EV93 gives the Ga2CuBa (001) surface in Cmcm (d_slab = 7.1 Å) a near-Fermi-level density of states (DOS, window half-width ≈ 0.2 eV) of 0.784 states/eV per atom.
r2SCAN meta-GGA gives the (100) surface of Co2Pt2Cu3 in C2/m (10.2 Å film) a near-Fermi-level density of states (DOS, window half-width ≈ 0.2 eV) of 0.657 states/eV per atom, a spin polarisation of the electronic states near the Fermi level of -49.19 % and a largest local spin magnetic moment μ_spin of 2.063 μB.
r2SCAN+SOC predicts that the Sc8Te (10-10) surface in P-62m (d_slab = 14.5 Å) has a near-Fermi-level density of states (DOS, window half-width ≈ 0.2 eV) of 1.223 states/eV per atom.
mBEEF gives the MnBiSe3 (100) surface in P2_1/m (d_slab = 12.0 Å) a near-Fermi-level density of states (DOS, window half-width ≈ 0.2 eV) of 0.264 states/eV per atom, a spin polarisation of the electronic states near the Fermi level of 96.60 % and a largest local spin magnetic moment μ_spin of 3.989 μB.
r2SCAN meta-GGA predicts that the Rh8Nb (110) surface in I4/mmm (d_slab = 11.4 Å) has a near-Fermi-level density of states (DOS, window half-width ≈ 0.2 eV) of 1.277 states/eV per atom.
HSE06 hybrid DFT gives the Cu3NiCo2 (11-20) surface in P3m1 (d_slab = 7.4 Å) a near-Fermi-level density of states (DOS, window half-width ≈ 0.2 eV) of 0.280 states/eV per atom, a spin polarisation of the electronic states near the Fermi level of 2.51 % and a largest local spin magnetic moment μ_spin of 2.185 μB.
HSE06 hybrid DFT gives Au2SbTe in R-3m a near-Fermi-level density of states (DOS, window half-width ≈ 0.2 eV) of 0.476 states/eV per atom and an average Fermi velocity of 9.652 10⁵ m/s.
HSE06 hybrid DFT gives a slab cut parallel to the (100) plane of Au5Pd4 (~8 Å thick ({110} of the parent cubic lattice), outermost Au replaced by Cu) a near-Fermi-level density of states (DOS, window half-width ≈ 0.2 eV) of 0.363 states/eV per atom.
HSEsol gives the (110) surface of Ca2PtPd in Fm-3m (7.3 Å film) (remark: doubtful) a near-Fermi-level density of states (DOS, window half-width ≈ 0.2 eV) of 0.256 states/eV per atom.
HSE06 hybrid DFT predicts that the ZrScS (100) surface in P4/nmm (d_slab = 3.6 Å) has a near-Fermi-level density of states (DOS, window half-width ≈ 0.2 eV) of 0.527 states/eV per atom.
r2SCAN meta-GGA gives TiW2Mn in F-43m a near-Fermi-level density of states (DOS, window half-width ≈ 0.2 eV) of 0.643 states/eV per atom, an average Fermi velocity of 4.385 10⁵ m/s, a modulus of rigidity (Hill average) of 100.4 GPa, an E_Hill of 265.8 GPa, an elastic stiffness constant C11 of 430.1 GPa and an elastic stiffness constant C12 of 162.8 GPa.
DFT (PBEsol) gives the Sn2Cu4Sr (101) surface in I4/mcm (d_slab = 14.0 Å) a near-Fermi-level density of states (DOS, window half-width ≈ 0.2 eV) of 0.356 states/eV per atom.
r2SCAN meta-GGA predicts that the RuMnNbTi (110) surface in F-43m (d_slab = 4.3 Å) (remark: doubtful) has a near-Fermi-level density of states (DOS, window half-width ≈ 0.2 eV) of 0.964 states/eV per atom, a spin polarisation of the electronic states near the Fermi level of -18.75 % and a largest local spin magnetic moment μ_spin of 3.720 μB.
DFT (PBEsol) gives the Al2Zn2Au5 (001) surface in C2/m (d_slab = 20.7 Å) a near-Fermi-level density of states (DOS, window half-width ≈ 0.2 eV) of 0.253 states/eV per atom.
vdW-DF3-opt1 predicts that Ag4Cu in Pmmm has a near-Fermi-level density of states (DOS, window half-width ≈ 0.2 eV) of 0.258 states/eV per atom.
HSEsol predicts that the InY2N (001) surface in Cmcm (d_slab = 7.2 Å) has a near-Fermi-level density of states (DOS, window half-width ≈ 0.2 eV) of 0.541 states/eV per atom.